CoNiSi4 [R-3m, #166]; r2SCAN; volumetric mass density 5.03 g/cc; energy above the convex hull of competing phases -25 meV atom⁻¹; cohesive energy (E_coh) 5.10 eV per atom; N(E_F) 0.17 per eV per atom
P63/mmc Ti2AlC(0001) on F-43m BN(100), fit 2; r²SCAN+rVV10 (remark: this method failed a lab check: work of separation); work of separation 5.69 J m-2
film of scheelite CaWO4(001) on stannite Ag2ZnSnS4(001); r²SCAN+rVV10; work of separation 0.512 J m-2; shortest nearest-neighbour distance across the interface 2.53 Å; interface dipole potential step ΔV -0.135 eV
Fm-3m NaF(100) on P42/mnm MgTa2O6(100); r²SCAN+rVV10; work of separation 0.505 J m-2; shortest nearest-neighbour distance across the interface 2.01 Å; interface dipole potential step ΔV -2.42 eV
film of trigonal Ta2C(01-11) on cubic BaSnO3(100); r²SCAN+rVV10; shortest nearest-neighbour distance across the interface 1.97 Å; interface dipole potential step ΔV 1.25 eV
interface of In0.3125Ga0.6875As with Al0.5625Ga0.4375As0.5Sb0.5 grown on In0.375Al0.625As(001); HSE06 + SOC; conduction band step from In0.3125Ga0.6875As to Al0.5625Ga0.4375As0.5Sb0.5 0.933 eV; valence band step from Al0.5625Ga0.4375As0.5Sb0.5 to In0.3125Ga0.6875As -0.184 eV; computed E_g(In0.3125Ga0.6875As) 0.719 eV; computed E_g(Al0.5625Ga0.4375As0.5Sb0.5) 1.47 eV
Al15Nb2TaZr2 [I4/mmm, #139]; r2SCAN; incompressibility 125 GPa
film of hexagonal BN(0001) on cubic AlSb(111)A, fit 3; r²SCAN+rVV10; work of separation 0.335 J m-2; shortest nearest-neighbour distance across the interface 3.46 Å; interface dipole potential step ΔV -0.477 eV
film of rutile IrO2(101) on cubic CuI(110); r²SCAN+rVV10 (remark: this method failed a lab check: work of separation); work of separation 0.725 J m-2
film of tetragonal Mo2B(101) on cubic ZnS(110); r²SCAN+rVV10; shortest nearest-neighbour distance across the interface 2.12 Å; interface dipole potential step ΔV -0.617 eV
In0.3125Ga0.6875As/In0.3125Al0.6875As0.125P0.875 on In0.25Ga0.75As(001); HSE06 + SOC; conduction band step from In0.3125Ga0.6875As to In0.3125Al0.6875As0.125P0.875 0.405 eV; valence band step from In0.3125Al0.6875As0.125P0.875 to In0.3125Ga0.6875As 0.648 eV; computed E_g(In0.3125Ga0.6875As) 0.809 eV; computed E_g(In0.3125Al0.6875As0.125P0.875) 1.86 eV
film of hexagonal Ti2AlC(0001) on orthorhombic AlGaN2(010) [wurtzite (10-10)]; r²SCAN+rVV10 (remark: this method failed a lab check: work of separation); work of separation 4.10 J m-2